We ran r2SCAN+rVV10 on the reaction Si-O + H2 → Si-H + H-O of one molecule with one Si-O bond in H-free amorphous silicon oxycarbide with 9 at.% C (Si42C10O64 model) (one typical bond, r = 1.61 Å, θ(Si–O–Si) = 121°, nearest neighbors of attacked Si: 4 O, of leaving O: 2 Si) (remark: the glass is a bond-switching model; the attacked bond doesn't fully break) and found that its ZPE correction to the barrier measured from the separated reactants (free gas and empty glass) is 0.12 eV and its ΔE_ZPE for the reaction (starting from the free gas and the empty glass) is 0.26 eV.

We ran r2SCAN+rVV10 on the removal of one surface atom as Al(g) on initially bare Al(111), after adsorbing 21.8 F per nm² (0.83 nm² cell) (remark: not checked against measurements; a rebuilt layer, which a real surface needn't reach; an upper bound) and found that its ΔE_removal at the most favorable site found, with any ligands drawn from the surface is 4.91 eV.

When an In atom (neighbours O at 2.07, 2.11, 2.13, 2.19 and 2.27 Å; nearest metal In at 3.13 Å; 3.12 Å from the defect) at interstitial H (charge +1; as a hydroxyl; nearest metals In at 2.7 Å, In at 2.8 Å, In at 2.9 Å, In at 3.0 Å and In at 3.1 Å) in amorphous InGaZnO_x (In/Ga/Zn molar ratio 4/1/1) is calculated with LAK ΔSCF on r2SCAN geometries (remark: not checked against measurements; a learned potential made the glass; includes a lasting rearrangement of the glass; without the cell's charged background, about 0.2 eV higher per unit of positive charge), the In 3d binding energy relative to the average for indium in the defect-free film is -0.39 eV.

We ran r2SCAN+rVV10//rev-vdW-DF2 on the reaction AlCpCl* → Al(Cp)* + Cl* on Al-terminated RuAl(100) (remark: the same calculation in rev-vdW-DF2 missed its lab check; the top lies below the separated reactants or products) and found that its activation energy from the adsorbed reactant is 0.31 eV.

We ran LAK on r2SCAN geometries on an H atom (of a hydroxyl; nearest O at 0.993 and 1.71 Å; its O has Ga at 1.87 Å (which has 4 O), In at 2.19 Å (6 O), In at 2.60 Å (5 O)) at interstitial H (charge +1; as a hydroxyl; nearest metals Ga at 2.3 Å, Ga at 2.6 Å, In at 2.7 Å, Ga at 2.9 Å and Ga at 3.1 Å) in underdense amorphous InGaZnO4 of density 4.75 g/cm³ (remark: such values missed their lab check, which had only other elements; a learned potential made the glass; includes a lasting rearrangement of the glass) and found that its ²H NMR quadrupolar coupling parameter C_Q is 0.210 MHz and its η_Q is 0.09.

We ran r2SCAN + dilute-defect thermodynamics on Al5W (P6_322) (0.2 at.% W-rich) (remark: this method missed its lab check on diffusion in compounds; a lower path may exist) and found that its apparent basal-plane diffusion activation energy at 300 °C, W antisite–vacancy complex mechanism, formation plus migration is 2.89 eV and its in-plane (⟂ c) effective diffusion activation energy at 300 °C, divacancy mechanism, including formation and migration terms is 8.22 eV.

We ran r2SCAN with semicore states on an O atom (bonded to 2 In and 1 Ga at 1.88 to 2.11 Å) in amorphous InGaZnO_x (In/Ga/Zn molar ratio 4/2/3) (sample 1, generated by quenching, no defect introduced) (remark: such values missed their lab check; a learned potential made the glass) and found that its ¹⁷O quadrupolar coupling constant C_Q is 4.27 MHz.

When Lu-doped, O-deficient tetragonal ZrO2 (P42/nmc) with Lu on 6.25% of cation sites and compensating vacancies on 1.56% of O sites (epitaxially strained to the (001) plane of the polar phase at 0% biaxial strain, in its own lowest-energy orientation, single Zr30Lu2O63 SQS) is calculated with DFT (r2SCAN) (remark: not checked against measurements), the pseudocubic short-axis length is 5.082 Å, the intermediate edge length of the pseudocubic cell is 5.100 Å and the maximum pseudocubic lattice parameter is 5.289 Å.